- Zn2BeO3 (Imm2): r2SCAN computed VBM–CBM gap 2.31 eV
- IrVO5 (C2/c): r2SCANh computed VBM–CBM gap 0.91 eV
- In2GeTe (I-42d): HSE06+D3 computed VBM–CBM gap 0.65 eV
- Na2MnF8 (Pnma): HSE06 computed VBM–CBM gap 2.02 eV
- In12V(PF6)11F6 (P-3m1): HSE06 computed VBM–CBM gap 1.97 eV
- Sc3AlO6 (R-3): HSE06 computed VBM–CBM gap 6.31 eV
- BaPdF4 (I4/mcm): HSE06 computed VBM–CBM gap 3.82 eV
- BaTiTeO6 (P-31c): HSE06 computed VBM–CBM gap 4.29 eV
- MgCdSi2P4 (I-4): HSE06 computed VBM–CBM gap 2.12 eV
- In4Sn3O12 (P-1): DD-r2SCANH with spin-orbit coupling computed VBM–CBM gap 3.68 eV [measured: In4Sn3O12 (R-3): optical gap 3.5 eV (rough estimate from transmission spectrum, degenerate n-type sputtered film, optical transmission)]
- Mg11Cd4SnTe16 (I-42m): DD-r2SCANH with spin-orbit coupling computed VBM–CBM gap 2.05 eV
- α-ZrW2O8, start: r²SCAN: GW (G0W0 from r2SCAN) computed VBM–CBM gap 6.09 eV [measured: band gap 4.0 eV (powder)]